crystal, method, remark, log10 of the desorption rate constant in s⁻¹ (200 °C), log10 of the desorption rate constant in s⁻¹ (300 °C), log10 of the desorption rate constant in s⁻¹ (400 °C)
HCN/Pt(111), detailed balance with unit sticking on optB88-vdW//rev-vdW-DF2, the same calculation in rev-vdW-DF2 missed its lab check on binding energies, 5.7, 7.6, 8.9